Simulation summary

Ba3MoO6 [C2/m, monoclinic] / DFT-r2SCAN / shortest bond length from Ba to its first coordination sphere: 2.582 Å / longest center-to-vertex distance in the Ba coordination polyhedron: 2.752 Å
K2NiF4-type Ba2ZrO4, +2% uniaxial strain along [100] / DFT-r2SCAN (remark: doubtful: two programs disagree under PBEsol) / shortest bond length from Ba to its first coordination sphere: 2.617 Å
Ba4O3 [P-43m, cubic], +3.6% biaxial strain in the (111) plane / DFT-HSE06 (remark: doubtful: two programs disagree under PBEsol) / shortest bond length from Ba to its first coordination sphere: 2.526 Å
BaAg2TiF8 [P2/m, monoclinic] / DFT-r2SCAN / shortest bond length from Ba to its first coordination sphere: 2.611 Å / longest center-to-vertex distance in the Ba coordination polyhedron: 2.741 Å
Ba4SiGeS4Se4 [Pm, monoclinic] / DFT-r2SCAN / shortest bond length from Ba to its first coordination sphere: 3.191 Å / longest center-to-vertex distance in the Ba coordination polyhedron: 4.129 Å
BaAl2O4 [C2] / DFT-PBEsol (remark: doubtful) / shortest bond length from Ba to its first coordination sphere: 2.783 Å
palmierite-type Ba3Nb2O8, -1% biaxial strain in the (10-10) plane / DFT-r2SCAN (remark: doubtful: two programs disagree under PBEsol) / shortest bond length from Ba to its first coordination sphere: 2.545 Å
BaBi2O4 [C2/m, monoclinic] / r²SCAN+D3(BJ) / shortest bond length from Ba to its first coordination sphere: 2.641 Å / longest center-to-vertex distance in the Ba coordination polyhedron: 2.965 Å